Simulation summary

With r2SCAN, we obtain for rhombohedral Cd2 In3 Li3 (space group R3m, #160) a ρ of 5.96 g/cm3, an energy relative to competing phases of 60 meV per atom, an E$_{coh}$ per atom of 2.00 eV/atom and a N(E$_F$) of 0.25 per eV per atom.